In4NPAs2 (No. 8), (001) in-plane biaxial strain of +2% by DFT (PBE) → strain energy 5.628 meV atom⁻¹, mean biaxial stress (tension positive) 1.772 GPa
Cd3TeS2 (Cmc21), +2.4% uniaxial strain along [100] by Stillinger-Weber (force field) → strain energy 3.979 meV atom⁻¹, σ (uniaxial, tension positive) 1.910 GPa
FeMnSSe (No. 160), (10-10) in-plane biaxial strain of -1.2% by MACE-MPA-0 (machine-learned potential) → strain energy 1.495 meV atom⁻¹, mean biaxial stress (tension positive) -1.098 GPa
Ru4CoNiAl6 (Cmmm), +2% biaxial strain in the (001) plane by DFT (PBEsol) → strain energy 10.33 meV atom⁻¹, mean biaxial stress (tension positive) 6.293 GPa
In3GaAsSb3 (No. 25), -0.8% strain applied along the [010] axis by PET-OMat-S (machine-learned potential) → strain energy 0.396 meV atom⁻¹, σ (uniaxial, tension positive) -0.476 GPa
AgCuCd (Imma), +1.5% uniaxial strain along [001] by PET-OMat-S (machine-learned potential) → strain energy 0.413 meV atom⁻¹, σ (uniaxial, tension positive) 0.513 GPa
Ag5NiSn2 (No. 25), +2% strain applied along the [100] axis by DFT-LDA (remark: doubtful) → strain energy 2.488 meV atom⁻¹
4H-germanium, (0001) in-plane biaxial strain of +2% by Tersoff (force field) → strain energy 9.987 meV atom⁻¹, mean biaxial stress (tension positive) 3.414 GPa